Simulation summary

AgAlSSe (Cc, monoclinic)
functional: derived from G0W0@HSE06
G0W0 correction to the HSE06 band gap: 0.53 eV

hexagonal LiBH4 (P63mc)
functional: diffusion Monte Carlo on cohesion (with LDA's fixed nodes)
E_coh (DMC): 3.19 eV/atom